Computed values

According to r²SCAN+rVV10, a substrate-free ZrO2 film 6 cation layers thick, cut parallel to the (001) plane of the tetragonal P42/nmc crystal (each surface loses 2 O per 26 Å² cell and gains 2 F per O lost, hkl referred to a 3.6 × 3.6 × 5.2 Å cell) (remark: not checked against measurements; it may have no barrier to the lower form; only metastable) has a mean bond length of F bound to 3 cations (inside the film) of 2.24 Å and a mean Bader charge of F bound to 3 cations (inside the film) of -0.81 e.